Computed values

At the r²SCAN level, an N vacancy near the interface of pseudomorphic Al0.5Ga0.5N on GaN(0001) (6.0 Å into the Al0.5Ga0.5N from interface 1, the Ga face, (0001), of GaN against Al0.5Ga0.5N, at a site bonded to 2 Al + 2 Ga) (remark: one site in one model; shallow levels aren't counted) shows a stable charge with the Fermi level at the VBM of GaN of 3 e and a stable charge with the Fermi level at the CBM of GaN of 1 e.
At the RPBE//rev-vdW-DF2 level, IrCl₃ on Zn-precovered Ir(111) (15.5 Zn/nm²) (lateral cell area: 1.03 nm²) (remark: the same calculation in rev-vdW-DF2 missed its lab check on clean surfaces; it may split as it lands) shows an adsorption energy (negative if bound) of -2.27 eV and a change in adsorption energy from the clean surface (positive if weaker) of 0.79 eV.
At the HSE level, S_Si-Te_Si in Si (charge +1, spin 1/2, about Cs symmetry, nucleus: S with 3 Si at 2.29 to 2.31 Å, part of the defect, 2.31 Å from the atom with the most spin) (remark: probably depends on the cell's size; sensitive to the k-mesh; the isotropic part lacks core polarization) shows an isotropic ³³S hyperfine coupling a of 146 MHz and an axial ³³S hyperfine coupling b (A∥ = a + 2b) of 2.02 MHz.
According to HSE06 on r2SCAN geometries, an O atom (bonded to 2 In and 1 Zn; 3.55 Å from the defect) at an O vacancy (charge 0; the missing O was bonded to 2 In and 2 Zn; nearest metals Zn at 1.7 Å, In at 1.8 Å, In at 2.1 Å, Zn at 2.3 Å and Zn at 3.0 Å) in amorphous indium-zinc oxide (1:1 In:Zn) (remark: such values missed their lab check; a learned potential made the glass) has a quadrupole coupling C_Q of ¹⁷O of 4.79 MHz.
According to r2SCAN+rVV10, the reaction Mg(acnac)* + F* + Hacnac(g) → Mg(acnac)2* + HF(g) (acnac = 4-iminopent-2-en-2-olate) at a top Mg atom (originally bonded to 5 F) on (110) surface of MgF₂ (A = 1.58 nm² per surface cell) (remark: not checked against measurements; a state may be metastable) has a reaction energy of the ligand's uptake of 1.13 eV.
According to ωB97M-V/C-PCM//B3LYP-D4, the wet-etch step in which aqueous H₂PO₄⁻ breaks the In-O bond of the In₂O₃ cluster model In(OH)₂(H₂O)-OIn(OH)₂(H₂O) (1 M etchant, 3 more waters treated explicitly, bond from the metal to the incoming group forms first) (remark: this method missed its lab check; the change with temperature is unreliable; the metal has fewer neighbors than in many solids, so may react far more easily than its film; the metal may hold too few waters; ωB97M-V's barriers on metals are below measured ones; forms with a further bridge, which can be much lower, were left out) has a log10 of the Eyring rate per bond in s⁻¹ (80 °C, 1 mol/L of etchant) of 6.4 and a log10 of the Eyring rate per bond in s⁻¹ (160 °C, 1 mol/L of etchant) of 7.4.
According to DD-PBE0 on HSE06 geometries, Ga_Zn-N_O in ZnO (charge +1, spin 1/2, about Cs symmetry, nucleus: Ga with 3 O at 1.87 to 1.88 Å and 1 N at 1.89 Å, part of the defect, 1.89 Å from the atom with the most spin) has a quadrupole coupling eQVzz/h of ⁶⁹Ga of -17.3 MHz and a net spin on the atom (in its Voronoi cell) of -0.001 electrons.
At the r2SCAN with semicore states level, an O atom (bonded to 3 Ga at 1.84 to 2.01 Å) in amorphous In-Ga oxide (In:Ga = 1:2) (defect-free, quenched sample 4) (remark: such values missed their lab check; a learned potential made the glass) shows a quadrupole coupling C_Q of ¹⁷O of 5.28 MHz.